CaCu2O3 in Cmmm, orthorhombic by r2SCAN+rVV10 (remark: doubtful: it includes the strain energy of another functional's geometry) → formation energy from the elements -1.57 eV atom⁻¹
Sr2ZnF6 in I4/mmm, tetragonal by HSE06 → formation energy from the elements -3.46 eV atom⁻¹